Computed values

an isolated pair of neutral Be and Fe atoms, lowest electronic state found, spin-unrestricted by scalar-relativistic r2SCAN => mean-square total spin ⟨S²⟩ at a distance of 0.1 Å 0.00, mean-square total spin ⟨S²⟩ at a distance of 0.125 Å 0.00, mean-square total spin ⟨S²⟩ at a distance of 0.15 Å 0.00, mean-square total spin ⟨S²⟩ at a distance of 0.2 Å 0.00, mean-square total spin ⟨S²⟩ at a distance of 0.25 Å 0.00, mean-square total spin ⟨S²⟩ at a distance of 0.3 Å 0.00
Al3Sc (Pm-3m), free-standing 0.78 nm diameter [110] nanowire, 16 atoms per repeat, as Al12Sc4 by PBEsol on rescaled r2SCAN geometries (remark: functionals differ widely on its moments; its moments gain little, and may vanish with more k-points) => N(E_F) 1.09 states/(eV atom)
Ru(0001) surface reaction between an adsorbed hfac ligand and H2O* that produces H(hfac)* and OH*, Hhfac: hexafluoroacetylacetone (enol), hfac: hexafluoroacetylacetonate by optB88-vdW//rev-vdW-DF2 (remark: the same calculation in rev-vdW-DF2 missed its lab check; a lower minimum lies just before the saddle) => activation barrier with respect to the separately adsorbed reactants 0.08 eV
bond cleavage in gaseous AlCl2(NiPr2)⁻ yielding AlCl(NiPr2)⁻ and a neutral Cl atom by ωB97M-V//ωB97X-D3(BJ) (remark: not checked against measurements) => 0 K dissociation energy 3.95 eV
reaction Ru(dmbd)(CO)2* → Ru(CO)2* + dmbd* on Al-terminated RuAl(100), dmbd: 2,3-dimethylbutadiene by RPBE//rev-vdW-DF2 (remark: the saddle is mainly another motion than the bond's breaking) => activation barrier relative to the adsorbed reactant 0.75 eV
gas-phase abstraction Pt(CH3)2(cod) + H → Pt(CH2)(CH3)(cod) + H2, cod: 1,5-cyclooctadiene by ωB97M-V//ωB97X-D3(BJ) (remark: this method missed its lab check on activation energies) => enthalpy barrier at 298 K with respect to the free reactants on the doublet potential energy surface 22.3 kJ/mol
beta-Ga2O3 (C2/m), Si on Ga's site next to interstitial H, charge 0, on the Ga site with 4 O at 1.84 to 1.87 Å, atom: Si with 1 H at 1.55 Å and 4 O at 1.70 to 1.75 Å, part of the defect by r2SCAN ΔSCF (remark: such values missed their lab check; the frozen core may make Si's shifts 10 to 20% too large) => Si 2p core-level shift with respect to Si_Ga in the +1 charge state -0.88 eV, Si 2p initial-state CLS vs. Si_Ga (q = +1) -0.60 eV, final-state screening term in ΔE_B(Si 2p) relative to Si_Ga(q = +1) -0.28 eV
V_O in amorphous In-Ga-O (In:Ga = 1:5 at. ratio), E_F = E_CBM, μ = ½E(O2) by DD-PBE0 (remark: a learned potential made the glass; not checked against measurements) => standard deviation across samples of the minimum formation energy plus long-range diffusion barrier, charge +2 0.19 eV
bare (0001) surface of α-Al2O3, ordered monolayer of the thiol C6HF5S (R-SH → RS* + H*, R = pentafluorophenyl, H* on a surface anion), packing density 3.41 molecules/nm², 2 per supercell by BEEF-vdW on rev-vdW-DF2 geometries (remark: this kind of calculation missed its lab check; such changes were mostly too negative) => WF shift vs. uncoated substrate (flat-band vacuum-level step) 1.68 eV
acetic acid adsorbed on Ge(100)-(2×1), with one OH and one H on each dimer, and every OH on the same side of the row, undissociated, 0.78 molecules/nm² by r2SCAN+rVV10 (remark: not checked against measurements) => binding energy to the surface (negative if bound) -0.91 eV
GaN (wurtzite), Zr content 6.25% of cation sites, compensating cation vacancies 2.08% of cation sites, 0 GPa, Ga44Zr3N48 quasirandom supercell, single configuration by r2SCAN (remark: not checked against measurements) => thickness coupling coefficient kt² 2.1 %
β-trisilicon tetranitride, point defect P_Si, charge 0, spin 1/2, about C1 symmetry, nucleus: P with 4 N at 1.67 to 1.81 Å, part of the defect and with the most spin by r2SCAN on HSE06 geometries (remark: this charge is never the stable one; the isotropic part lacks core polarization) => isotropic hfcc a(³¹P) 759 MHz, b(³¹P) (A∥ = a + 2b) 124 MHz
diplatinum silicide (I4/mmm, tetragonal), 0.2 atomic percent excess platinum by RPBE + transition-state theory with r2SCAN vibrations (remark: the same calculation in r2SCAN missed its lab check on diffusion in compounds; a lower path may exist) => Arrhenius activation energy of the c-axis mass-transport diffusion coefficient of Pt (not the tracer coefficient) at 300 °C 2.85 eV, lg D of Pt parallel to c at 100 °C, mass-transport diffusivity rather than tracer diffusivity, D in cm² s⁻¹ -37.1, lg D of Pt parallel to c at 300 °C, mass-transport diffusivity rather than tracer diffusivity, D in cm² s⁻¹ -23.6, lg D of Pt parallel to c at 400 °C, mass-transport diffusivity rather than tracer diffusivity, D in cm² s⁻¹ -19.9
bare Ge(100), with buckled dimers (p(2×2)) versus amorphous SiO2 with 4.1 OH per nm², initial uptake of SiH4 with no inhibitor, precursor at 10 Pa by transition-state theory on HSE06-D3(BJ)//r2SCAN+rVV10 (no better than guessing on published processes) (remark: r2SCAN+rVV10 missed its lab check on sticking probabilities; first steps on ideal surfaces, not a film's selectivity; one patch of a glass that a learned potential made; the limits are for a further step that takes 1 s or no time; the slab has a lower form; this approach missed its lab check on selectivity) => lower bound on log10 of the ratio of the uptake rate on bare Ge to that on SiO2 at 500 °C 6.3, lower bound on log10 of the ratio of the uptake rate on bare Ge to that on SiO2 at 600 °C 4.3, high end of the range of log10(rate of uptake on adsorbate-free Ge / rate on SiO2) at 500 °C 7.3, high end of the range of log10(rate of uptake on adsorbate-free Ge / rate on SiO2) at 600 °C 6.7
NH3 adsorbed at the a-HfO2 surface with an F density of 6.7 per nm², undissociated, 0.84 molecules/nm² by RPBE-D3//r2SCAN+rVV10 (remark: not checked against measurements; one small patch, and a learned potential made the glass; the surface is metastable, as it has a lower form; a bond of the surface opens) => binding energy to the surface (negative if bound) -1.43 eV
baddeleyite (zirconium(IV) oxide), point defect Ge_Zr, charge-state-specific ground-state geometry by HSE06 (remark: the supercell may bias an open shell's anisotropy; not checked against measurements) => ΔE^f (q = +1, E_F = E_v, hydrostatic, ΔV/V_0 = -1.5%) -79 meV, ΔE^f (q = +1, E_F = E_v, hydrostatic, ΔV/V_0 = +1.5%) 47 meV, strain-induced shift in formation energy under -2% in-plane biaxial strain on (001), q = +1, E_F = E_VBM -472 meV, strain-induced shift in formation energy under +2% in-plane biaxial strain on (001), q = +1, E_F = E_VBM 246 meV, ΔE_f (q = +1, E_F = E_VBM) at -1% strain under uniaxial stress along [100] -73 meV, ΔE_f (q = +1, E_F = E_VBM) at +1% strain under uniaxial stress along [100] 67 meV
amorphous In-Ga-Zn oxide (In:Ga:Zn = 1:1:4), hydroxyl's H at an O vacancy holding two H (charge +2) by r2SCAN (remark: such values missed their lab check, which had only other elements; a learned potential made the glass) => mean magnitude of the ²H quadrupolar coupling constant C_Q over 4 sites 0.262 MHz, ²H nuclear quadrupole coupling constant C_Q (absolute value, minimum over 4 sites) 0.246 MHz, upper end of the range of ²H C_Q magnitudes at 4 sites 0.273 MHz, 1σ width of the distribution of ²H quadrupolar coupling (C_Q) magnitudes over 4 sites 0.012 MHz
gas-phase reaction GaH2(iBu) → GaH2 + iBu by ωB97M-V//PBE0-D3(BJ) (remark: not checked against measurements) => bond-breaking enthalpy at 298 K 301.5 kJ/mol, reaction Gibbs free energy at 298 K and 1 bar 249 kJ/mol, reaction Gibbs free energy at 500 K and 1 bar 213 kJ/mol, reaction Gibbs free energy at 700 K and 1 bar 177 kJ/mol
(010)-oriented monoclinic HfO2 between two (001)-oriented TiN electrodes with O added at an areal density of 7.5 nm⁻², O atom (bonded to 1 Al at 1.87 Å and 3 Hf at 2.18 to 2.21 Å; bonded to the added Al; 4.4 Å into the monoclinic HfO2(010) from the electrode's outer plane) at Al on Hf's site (3.4 Å into the monoclinic HfO2(010) from the electrode's outer plane) in a stack by LAK ΔSCF on r2SCAN geometries (remark: atoms' shifts narrowly missed their lab check; one small model of the interface) => O 1s core-level shift relative to the same atom in the defect-free structure 0.56 eV
gallium mononitride (P6_3mc, hexagonal), Ga-site In at an a+c mixed threading dislocation (TMD), b = 1/3⟨11-23⟩, line direction [0001], slip plane (1-100), lowest-energy core found, one defect every 10.4 Å along the line by HSE06 on r2SCAN geometries (remark: the same calculation in r2SCAN missed its lab check in Si; may not be converged with the cell's size) => E_b to the dislocation (q = 0, E_b > 0 attractive) 1.10 eV
wurtzite GaN with Li on 12.5% of the cation sites and Ti on 25% of the cation sites, stress-free, one quasi-random Ga30Ti12Li6N48 cell by r2SCAN (remark: not checked against measurements) => longitudinal sound velocity v_33^D 6.98 km s⁻¹
RuCpEt(CO)2 adsorbed on bare monoclinic WO3(001), undissociated, 0.92 molecules/nm² by r2SCAN+rVV10 => E_def,surf 0.14 eV, ΔE_def of the adsorbate 0.06 eV, interaction energy between the deformed adsorbate and the deformed surface -1.30 eV, nonlocal correlation contribution to the adsorption energy (dispersion) -0.56 eV
gaseous tris(methylcyclopentadienyl)yttrium (Y(MeCp)3), C atom (bonded to 3 C and Y; one of 3 alike), gas phase, single molecule by HSE06 ΔSCF on r2SCAN+rVV10 geometries (remark: its lab check passed, but lacked some of these elements) => C 1s BE (vs. E_vac, one-point calibration to experiment) 289.79 eV, C 1s binding energy shift relative to C bonded to 4 H in gas-phase CH4 -1.05 eV
the Si-terminated fluorite CoSi2(111) / 4 atomic planes of bcc Ta(110) / Si-terminated fluorite CoSi2(111) junction, listed from the bottom up, matched at 5:8:5 surface cells, strained by up to 1%, each crystal's close-packed rows turned from the last one's by 25° then 25°, the two leads aligned by r2SCAN (remark: this method missed its lab check; an idealized interface) => work of adhesion of the interface between Ta and the upper CoSi2 3.84 J/m2
indium gallium zinc oxide (P2/m, monoclinic), O_i–Mg_Zn, Ga and Zn ordered in rows, charge +1, spin 1/2, about Cs symmetry, nucleus: Zn with 4 O at 1.98 to 2.00 Å, 3.08 Å from the atom with the most spin, mean of 2 alike by HSE06 (remark: the isotropic part lacks core polarization) => smallest-magnitude principal value of the ⁶⁷Zn hyperfine tensor -0.37 MHz, ⁶⁷Zn HFC tensor eigenvalue of intermediate magnitude -0.66 MHz, ⁶⁷Zn principal hyperfine coupling constant (largest in magnitude) -0.69 MHz
rutile TiO2 with 2 Ti replaced by Y and 1 oxygen vacancy in a supercell of 12 formula units, lowest-energy configuration in the search, zero-stress geometry, symmetry P1, a ≤ b along the parent rutile axes by r2SCAN+rVV10 (remark: this method missed its lab check; the rutile cell can't hold a distortion that may lower it; functionals disagree on whether it's polar; the soft mode is very sensitive to the pseudopotentials; the cell is polar, so this may be a frozen ferroelectric's response; undoped rutile TiO2 comes out much too soft) => ω_soft (E ∥ a) 76 cm^-1, soft-mode frequency along the b axis 37 cm^-1, c-axis soft-mode frequency 233 cm^-1, relative contribution of the soft mode to the lattice dielectric constant along a 0.13, soft-mode fraction of the ionic dielectric tensor component ε_ion,bb 0.15, proportion of the ionic dielectric response along c arising from the soft phonon 0.10
SiH2F2* on Si-terminated IrSi(011) (setting with b < a < c) by RPBE//rev-vdW-DF2 (remark: the same calculation in rev-vdW-DF2 missed its lab check; some starts fell apart, so it may be short-lived) => ΔE_ads (negative for stable adsorption) 0.12 eV, formation energy referenced to gas-phase HF, SiH4 and H2 -2.10 eV
gas-phase dissociative ionization e⁻ + InCl2(Me-amd) → InCl(Me-amd)⁺ + Cl + 2 e⁻, Me-amd: N,N'-dimethylacetamidinato by B2GP-PLYP-D3(BJ)//ωB97X-D3(BJ) (remark: not checked against measurements) => thermochemical reaction threshold ΔE(0 K) 10.37 eV
isolated neutral N–Ba diatomic system, b = 0 trajectory on the lowest electronic state found, as a function of relative translational energy by scalar-relativistic MP2 (remark: not checked against measurements) => minimum internuclear distance at a collision energy of 1 eV 1.557 Å, minimum internuclear distance at a collision energy of 3 eV 1.479 Å, minimum internuclear distance at a collision energy of 10 eV 1.331 Å, minimum internuclear distance at a collision energy of 30 eV 1.149 Å, minimum internuclear distance at a collision energy of 100 eV 0.917 Å, minimum internuclear distance at a collision energy of 300 eV 0.681 Å
gas-phase reaction AlH2F → AlHF + H by a collision-limit estimate on ωB97M-V//PBE0-D3(BJ) (remark: not checked against measurements) => upper-limit estimate of log10(k_∞ / s⁻¹) at T = 200 °C -22.7, upper-limit estimate of log10(k_∞ / s⁻¹) at T = 300 °C -15.8, upper-limit estimate of log10(k_∞ / s⁻¹) at T = 400 °C -10.9
hydrogen interstitial defect in a-In-Zn-O, In/Zn = 1/5, 150-atom model no. 2 by HSE06 (relaxed in HSE06) (remark: a learned potential made the glass; the activation energy is too high, to judge by measurements) => E_m (long-range, from the deepest site), q = +1 1.30 eV
methylated amorphous SiO2 (a model of SiOCH), with 2.8 Si-CH3 and 1.4 OH per nm², tricarbonyl(trimethylenemethane)ruthenium adsorbed on a full inhibitor layer of (dimethylamino)dimethyl(3,3,3-trifluoropropyl)silane (bound by SiMe2(C2H4CF3)(NMe2) + H* → SiC5H10F3* + C2H7N; 0.7 per nm²), 1.45 nm² cell by rev-vdW-DF2//r2SCAN+rVV10 (remark: not checked against measurements; one patch of a glass that a learned potential made; the slab may have a lower form) => molecular adsorption energy, E(surface + molecule) − E(surface) − E(molecule) -0.53 eV